Calculated properties

With HSE06, we obtain for N on O's site in HfO2 (Pca21) (on the 4a site with 3 Hf + 1 O neighbours at a mean 2.21 Å) (remark: not checked against measurements) a ZPL (e⁻ capture at q = 0) of 3.74 eV, a structural relaxation energy after a defect of charge 0 captures an electron of 1.21 eV, an average phonon energy for electron capture in charge state 0 of 52 meV, a lower limit on the Huang–Rhys factor for electron capture by a center of charge 0 of 23.5, a classical barrier for nonradiative electron capture in the 0 charge state of 1.32 eV and a free-to-bound emission peak (radiative electron capture, initial q = 0) of 2.53 eV.
With HSE06, we obtain for substitutional Ge on the Mo site in 2H-MoSe₂ a ZPL energy for hole capture by the -2 charge state of 0.96 eV, a d_FC (hole capture, initial charge state -2) of 0.06 eV, an emission maximum assuming radiative hole capture by a center of charge -2 of 0.90 eV and a PL FWHM (300 K, hole capture, initial charge -2) of 0.13 eV.
Calculations on substitutional C on the In site in cubic InP (F4̄3m) with DD-RSH-CAM (remark: this method missed its lab check on levels) yield a ZPL energy for hole capture by the 0 charge state of 1.07 eV.
With r²SCAN with HSE06 band edges, we obtain for Co at an interstitial site in ferroelectric orthorhombic ZrO₂ (remark: a lower state may be missing) a ZPL (e⁻ capture at q = +2) of 2.91 eV, a structural relaxation energy after a defect of charge +2 captures an electron of 1.13 eV, an average phonon energy for electron capture in charge state +2 of 68 meV, a lower limit on the Huang–Rhys factor for electron capture by a center of charge +2 of 16.7, a classical barrier for nonradiative electron capture in the +2 charge state of 0.70 eV and an emission FWHM at 300 K for electron capture in charge state +2 of 0.70 eV.
Calculations on Mo at an interstitial site in sphalerite ZnTe with r²SCAN+rVV10 with HSE06 band edges (remark: a lower state may be missing) yield a ZPL energy for hole capture by the 0 charge state of 1.31 eV, a d_FC (hole capture, initial charge state 0) of 0.20 eV, a ⟨ħω⟩ (h⁺ capture, initial q = 0) of 17 meV, a lower bound to the Huang-Rhys S factor for hole capture at a centre in charge state 0 of 11.5, a classical barrier ΔE_b for non-radiative hole capture in the 0 charge state of 1.53 eV and a PL FWHM (300 K, hole capture, initial charge 0) of 0.24 eV.
With r²SCAN+rVV10 with HSE06 band edges, we obtain for Ge on Cd's site in wurtzite CdS (P63mc) (remark: a charge may not be stable) a ZPL energy for hole capture by the +1 charge state of 1.40 eV, a d_FC (hole capture, initial charge state +1) of 0.82 eV, a ⟨ħω⟩ (h⁺ capture, initial q = +1) of 31 meV, a lower bound to the Huang-Rhys S factor for hole capture at a centre in charge state +1 of 26.0, a classical barrier ΔE_b for non-radiative hole capture in the +1 charge state of 0.11 eV and a PL FWHM (300 K, hole capture, initial charge +1) of 0.51 eV.
Calculations on substitutional Ti on the Zr site in HfZrO₄ (P2₁) (alloy with an ordered atomic arrangement) with r²SCAN with HSE06 band edges (remark: this method missed its lab check on levels) yield a ZPL energy for hole capture by the -1 charge state of 3.97 eV, a d_FC (hole capture, initial charge state -1) of 0.85 eV, a ⟨ħω⟩ (h⁺ capture, initial q = -1) of 68 meV, a lower bound to the Huang-Rhys S factor for hole capture at a centre in charge state -1 of 12.5, a classical barrier ΔE_b for non-radiative hole capture in the -1 charge state of 2.86 eV and a PL FWHM (300 K, hole capture, initial charge -1) of 0.61 eV.
With HSE06, we obtain for substitutional Ru on the Hf site in 1T-HfS₂ a ZPL (e⁻ capture at q = 0) of 1.24 eV, a structural relaxation energy after a defect of charge 0 captures an electron of 0.33 eV, an average phonon energy for electron capture in charge state 0 of 31 meV, a lower limit on the Huang–Rhys factor for electron capture by a center of charge 0 of 10.8, a classical barrier for nonradiative electron capture in the 0 charge state of 0.62 eV and a free-to-bound emission peak (radiative electron capture, initial q = 0) of 0.91 eV.
Calculations on La on Ti's site in anatase TiO2 (I41/amd) with r²SCAN with HSE06 band edges (remark: this method missed its lab check on levels) yield a ZPL (e⁻ capture at q = 0) of 2.57 eV, a structural relaxation energy after a defect of charge 0 captures an electron of 1.35 eV, an average phonon energy for electron capture in charge state 0 of 52 meV, a lower limit on the Huang–Rhys factor for electron capture by a center of charge 0 of 25.9, a classical barrier for nonradiative electron capture in the 0 charge state of 0.28 eV and an emission FWHM at 300 K for electron capture in charge state 0 of 0.71 eV.
Calculations on substitutional Zr on the Sr site in cubic SrTiO₃ with DD-RSH-CAM yield a ZPL energy for hole capture by the +1 charge state of 3.87 eV, a d_FC (hole capture, initial charge state +1) of 1.01 eV, a ⟨ħω⟩ (h⁺ capture, initial q = +1) of 93 meV, a lower bound to the Huang-Rhys S factor for hole capture at a centre in charge state +1 of 10.9, a classical barrier ΔE_b for non-radiative hole capture in the +1 charge state of 2.03 eV and an emission maximum assuming radiative hole capture by a center of charge +1 of 2.86 eV.
With r²SCAN with HSE06 band edges, we obtain for F at an interstitial site in low quartz (SiO₂) (remark: a lower state may be missing) a ZPL (e⁻ capture at q = 0) of 5.63 eV, a structural relaxation energy after a defect of charge 0 captures an electron of 0.99 eV, an average phonon energy for electron capture in charge state 0 of 106 meV, a classical barrier for nonradiative electron capture in the 0 charge state of 5.42 eV and an emission FWHM at 300 K for electron capture in charge state 0 of 0.78 eV.
With DD-RSH-CAM, we obtain for interstitial Mo in alpha-quartz GeO2 (P3121) (remark: a lower state may be missing; this method missed its lab check on levels) a ZPL (e⁻ capture at q = +4) of 4.42 eV, a structural relaxation energy after a defect of charge +4 captures an electron of 1.00 eV, a free-to-bound emission peak (radiative electron capture, initial q = +4) of 3.42 eV and an emission FWHM at 300 K for electron capture in charge state +4 of 0.69 eV.
With DD-RSH-CAM, we obtain for substitutional Cu on the Zn site in zinc-blende ZnSe (F4̄3m) (remark: this method missed its lab check on levels) a ZPL (e⁻ capture at q = 0) of 1.45 eV, a structural relaxation energy after a defect of charge 0 captures an electron of 0.23 eV, an average phonon energy for electron capture in charge state 0 of 24 meV, a lower limit on the Huang–Rhys factor for electron capture by a center of charge 0 of 9.3, a classical barrier for nonradiative electron capture in the 0 charge state of 1.67 eV and a free-to-bound emission peak (radiative electron capture, initial q = 0) of 1.23 eV.
With HSE06, we obtain for substitutional O on the F site in cubic CaF₂ (remark: not checked against measurements) a ZPL (e⁻ capture at q = 0) of 5.26 eV, a structural relaxation energy after a defect of charge 0 captures an electron of 1.93 eV, an average phonon energy for electron capture in charge state 0 of 41 meV, a lower limit on the Huang–Rhys factor for electron capture by a center of charge 0 of 46.5, a classical barrier for nonradiative electron capture in the 0 charge state of 1.44 eV and a free-to-bound emission peak (radiative electron capture, initial q = 0) of 3.33 eV.
Calculations on Ru at an interstitial site in alpha-GaN with DD-RSH-CAM (remark: a lower state may be missing; a charge may not be stable; this method missed its lab check on levels) yield a ZPL energy for hole capture by the +1 charge state of 3.00 eV, a d_FC (hole capture, initial charge state +1) of 0.95 eV, a ⟨ħω⟩ (h⁺ capture, initial q = +1) of 66 meV, a lower bound to the Huang-Rhys S factor for hole capture at a centre in charge state +1 of 14.3, a classical barrier ΔE_b for non-radiative hole capture in the +1 charge state of 1.12 eV and an emission maximum assuming radiative hole capture by a center of charge +1 of 2.06 eV.
Calculations on Si on Sn's site in rutile SnO2 (P42/mnm) with HSE06 yield a ZPL (e⁻ capture at q = +1) of 2.36 eV, a structural relaxation energy after a defect of charge +1 captures an electron of 1.28 eV, an average phonon energy for electron capture in charge state +1 of 58 meV, a lower limit on the Huang–Rhys factor for electron capture by a center of charge +1 of 21.9, a classical barrier for nonradiative electron capture in the +1 charge state of 0.23 eV and a free-to-bound emission peak (radiative electron capture, initial q = +1) of 1.08 eV.
With r²SCAN with HSE06 band edges, we obtain for Sn on C's site in 4H-SiC (P63mc) (on the 2b site with 4 Si neighbours at a mean 1.88 Å) a ZPL (e⁻ capture at q = +1) of 2.03 eV, a structural relaxation energy after a defect of charge +1 captures an electron of 0.31 eV, an average phonon energy for electron capture in charge state +1 of 84 meV, a lower limit on the Huang–Rhys factor for electron capture by a center of charge +1 of 3.7, a classical barrier for nonradiative electron capture in the +1 charge state of 2.39 eV and an emission FWHM at 300 K for electron capture in charge state +1 of 0.40 eV.
With DD-RSH-CAM, we obtain for Cr at an interstitial site in trigonal Te (remark: an unsure finite-size correction; a lower state may be missing; a charge may not be stable; this method missed its lab check on levels) a ZPL (e⁻ capture at q = +2) of 0.29 eV, a structural relaxation energy after a defect of charge +2 captures an electron of 0.23 eV, an average phonon energy for electron capture in charge state +2 of 7 meV, a lower limit on the Huang–Rhys factor for electron capture by a center of charge +2 of 31.5 and a classical barrier for nonradiative electron capture in the +2 charge state of 0.00 eV.
With HSE06, we obtain for Cl at an interstitial site in ScAl₇N₈ (Cm) (alloy with an ordered atomic arrangement) (remark: a lower state may be missing; not converged with the cell's size; this method missed its lab check on levels) a ZPL energy for hole capture by the -1 charge state of 2.89 eV, a d_FC (hole capture, initial charge state -1) of 1.04 eV, a ⟨ħω⟩ (h⁺ capture, initial q = -1) of 68 meV, a lower bound to the Huang-Rhys S factor for hole capture at a centre in charge state -1 of 15.3, a classical barrier ΔE_b for non-radiative hole capture in the -1 charge state of 0.81 eV and an emission maximum assuming radiative hole capture by a center of charge -1 of 1.84 eV.
Calculations on substitutional Zr on the Si site in sinoite (Si₂ON₂) with r²SCAN with HSE06 band edges yield a ZPL energy for hole capture by the -2 charge state of 5.34 eV, a d_FC (hole capture, initial charge state -2) of 1.37 eV, a ⟨ħω⟩ (h⁺ capture, initial q = -2) of 72 meV, a classical barrier ΔE_b for non-radiative hole capture in the -2 charge state of 2.88 eV and a PL FWHM (300 K, hole capture, initial charge -2) of 0.79 eV.
With HSE06, we obtain for substitutional Mo on the Li site in trigonal LiNbO₃ (remark: an unsure finite-size correction; a charge may not be stable) a ZPL energy for hole capture by the +4 charge state of 2.70 eV, a d_FC (hole capture, initial charge state +4) of 1.38 eV, a ⟨ħω⟩ (h⁺ capture, initial q = +4) of 73 meV, a lower bound to the Huang-Rhys S factor for hole capture at a centre in charge state +4 of 19.0, a classical barrier ΔE_b for non-radiative hole capture in the +4 charge state of 0.31 eV and an emission maximum assuming radiative hole capture by a center of charge +4 of 1.32 eV.
Calculations on substitutional Sb on the P site in zinc-blende AlP with DD-RSH-CAM (remark: not converged with the cell's size) yield a ZPL (e⁻ capture at q = +1) of 2.20 eV, a structural relaxation energy after a defect of charge +1 captures an electron of 0.30 eV, an average phonon energy for electron capture in charge state +1 of 44 meV, a lower limit on the Huang–Rhys factor for electron capture by a center of charge +1 of 6.8, a classical barrier for nonradiative electron capture in the +1 charge state of 3.01 eV and a free-to-bound emission peak (radiative electron capture, initial q = +1) of 1.90 eV.
With DD-RSH-CAM, we obtain for Pd at an interstitial site in diamond (C) (remark: a lower state may be missing; not converged with the cell's size; this method missed its lab check on levels) a ZPL energy for hole capture by the -1 charge state of 3.36 eV, a d_FC (hole capture, initial charge state -1) of 0.20 eV, a ⟨ħω⟩ (h⁺ capture, initial q = -1) of 97 meV, a lower bound to the Huang-Rhys S factor for hole capture at a centre in charge state -1 of 2.0, a classical barrier ΔE_b for non-radiative hole capture in the -1 charge state of 12.58 eV and an emission maximum assuming radiative hole capture by a center of charge -1 of 3.16 eV.
With DD-RSH-CAM, we obtain for interstitial Li in h-BN (P63/mmc) (remark: a lower state may be missing; this method missed its lab check on levels) a ZPL energy for hole capture by the 0 charge state of 6.04 eV, a d_FC (hole capture, initial charge state 0) of 0.99 eV, a ⟨ħω⟩ (h⁺ capture, initial q = 0) of 115 meV, a lower bound to the Huang-Rhys S factor for hole capture at a centre in charge state 0 of 8.6, a classical barrier ΔE_b for non-radiative hole capture in the 0 charge state of 6.48 eV and an emission maximum assuming radiative hole capture by a center of charge 0 of 5.05 eV.
Calculations on substitutional Rh on the Ge site in GeSi₃ (P4̄m2) (alloy with an ordered atomic arrangement) with r²SCAN with HSE06 band edges (remark: this method missed its lab check on levels) yield a ZPL energy for hole capture by the 0 charge state of 0.49 eV, a d_FC (hole capture, initial charge state 0) of 0.12 eV, a ⟨ħω⟩ (h⁺ capture, initial q = 0) of 31 meV, a lower bound to the Huang-Rhys S factor for hole capture at a centre in charge state 0 of 3.8, a classical barrier ΔE_b for non-radiative hole capture in the 0 charge state of 0.30 eV and a PL FWHM (300 K, hole capture, initial charge 0) of 0.19 eV.
With DD-RSH-CAM, we obtain for substitutional Bi on the Pb site in tetragonal PbTiO₃ (P4mm) (remark: this method missed its lab check on levels) a ZPL energy for hole capture by the 0 charge state of 2.81 eV, a d_FC (hole capture, initial charge state 0) of 1.06 eV, a ⟨ħω⟩ (h⁺ capture, initial q = 0) of 79 meV, a lower bound to the Huang-Rhys S factor for hole capture at a centre in charge state 0 of 13.4, a classical barrier ΔE_b for non-radiative hole capture in the 0 charge state of 0.72 eV and an emission maximum assuming radiative hole capture by a center of charge 0 of 1.75 eV.
Calculations on Cr on Ti's site in tetragonal BaTiO3 (P4mm) with DD-RSH-CAM (remark: the perfect host is probably unstable at 0 K; a charge may not be stable; this method missed its lab check on levels) yield a ZPL (e⁻ capture at q = 0) of 3.39 eV, a structural relaxation energy after a defect of charge 0 captures an electron of 1.58 eV, an average phonon energy for electron capture in charge state 0 of 80 meV, a lower limit on the Huang–Rhys factor for electron capture by a center of charge 0 of 19.7, a classical barrier for nonradiative electron capture in the 0 charge state of 0.52 eV and a free-to-bound emission peak (radiative electron capture, initial q = 0) of 1.81 eV.
Calculations on substitutional Gd on the Zr site in zircon (ZrSiO₄) with DD-RSH-CAM (remark: a lower state may be missing; a charge may not be stable; this method missed its lab check on levels) yield a ZPL (e⁻ capture at q = 0) of 6.57 eV, a structural relaxation energy after a defect of charge 0 captures an electron of 1.49 eV, an average phonon energy for electron capture in charge state 0 of 77 meV, a lower limit on the Huang–Rhys factor for electron capture by a center of charge 0 of 19.5, a classical barrier for nonradiative electron capture in the 0 charge state of 4.32 eV and a free-to-bound emission peak (radiative electron capture, initial q = 0) of 5.08 eV.
With r²SCAN+rVV10 with HSE06 band edges, we obtain for substitutional Ti on the Ga site in cubic GaSb (remark: an unsure finite-size correction; this method missed its lab check on levels) a ZPL energy for hole capture by the -1 charge state of 0.60 eV.
Calculations on interstitial H in Pb2ZrTiO6 (R3m) with DD-RSH-CAM (remark: a lower state may be missing; this method missed its lab check on levels) yield a ZPL energy for hole capture by the 0 charge state of 3.26 eV, a d_FC (hole capture, initial charge state 0) of 1.06 eV, a ⟨ħω⟩ (h⁺ capture, initial q = 0) of 81 meV, a lower bound to the Huang-Rhys S factor for hole capture at a centre in charge state 0 of 13.1, a classical barrier ΔE_b for non-radiative hole capture in the 0 charge state of 1.14 eV and an emission maximum assuming radiative hole capture by a center of charge 0 of 2.20 eV.
With HSE06, we obtain for interstitial Al in alpha-Si3N4 (P31c) (remark: a lower state may be missing; the guest may have taken a host atom's site; this method missed its lab check on levels) a ZPL energy for hole capture by the 0 charge state of 3.36 eV, a d_FC (hole capture, initial charge state 0) of 0.88 eV, an emission maximum assuming radiative hole capture by a center of charge 0 of 2.48 eV and a PL FWHM (300 K, hole capture, initial charge 0) of 0.64 eV.
Calculations on substitutional Si on the Mo site in rhombohedral MoS₂ with HSE06 yield a ZPL (e⁻ capture at q = -1) of 0.74 eV, a structural relaxation energy after a defect of charge -1 captures an electron of 0.07 eV, a free-to-bound emission peak (radiative electron capture, initial q = -1) of 0.67 eV and an emission FWHM at 300 K for electron capture in charge state -1 of 0.14 eV.